{"formula": "Ag2ClBr", "sg": "R-3m", "case": "neutral vacancy on the Cl sublattice, -1.5% equibiaxial strain in (0001) ∥ cubic {111}, supercell size: 28 atoms, pure elemental reservoirs", "xc": "GGA-PBE", "formation energy [eV]": 2.68}
{"formula": "Ta2Pt2SSe7", "sg": "Pm", "xc": "GGA-PBEsol", "calculated band gap [eV]": 0.00}